Simulation summary

PET-MAD-S 1.6 (machine-learned potential) run on In7AsSb6 in Cm, no. 8, Sn incorporated on the In sublattice (site 7 of 7), on 1 of 21 sublattice sites finished: substitution energy = 0.5 eV
r2SCAN+SOC run on NiZr4Ge in I422, no. 97, Sb incorporated on the Ge sublattice, on 1 of 4 sublattice sites (remark: doubtful: it includes the strain energy of another functional's geometry) finished: substitution energy = 0.3 eV
HSE run on Ga3Ba2Si in P-6m2, no. 187, Al incorporated on the Si sublattice, on 1 of 4 sublattice sites finished: substitution energy = 0.0 eV
r2SCAN+D3(BJ) run on Tl2SrO2 in R-3m, no. 166, In incorporated on the Tl sublattice, on 1 of 14 sublattice sites finished: substitution energy = -0.1 eV
PET-OMAD-S (machine-learned potential) run on Ba2Pd4As3Bi in C222, Cu substituting for Pd (site 2 of 3), 1 in 12 finished: substitution energy = 0.6 eV
r²SCAN run on AgYLaMg in P4mm, no. 99, Zn incorporated on the Mg sublattice, on 1 of 8 sublattice sites finished: substitution energy = -0.5 eV
r²SCAN run on MgLa2InN in P4/mmm, Cd substituting for Mg, 1 in 6 finished: substitution energy = 0.5 eV
DFT-LDA run on LaBaTe2 in R-3m, no. 166, P incorporated on the Te sublattice, on 1 of 14 sublattice sites (remark: doubtful: it includes the strain energy of another functional's geometry) finished: substitution energy = 0.5 eV
r²SCAN run on Cr3W13 in Amm2, no. 38, Hf incorporated on the W sublattice (site 2 of 7), on 1 of 26 sublattice sites finished: substitution energy = 0.1 eV
BEEF-vdW run on Pt3Sc2Ca in P4/mmm, no. 123, Co incorporated on the Pt sublattice (14-fold site), on 1 of 12 sublattice sites finished: substitution energy = 1.8 eV
GGA-PBEsol run on InBa2Te4 in P2_1/m, no. 11, Y incorporated on the Ba sublattice (11-fold site), on 1 of 8 sublattice sites (remark: doubtful) finished: substitution energy = 1.2 eV
DFT-LDA run on Nb2GaC MAX phase in P63/mmc, Ge substituting for Ga, 1 in 8 (remark: doubtful: it includes the strain energy of another functional's geometry) finished: substitution energy = 0.0 eV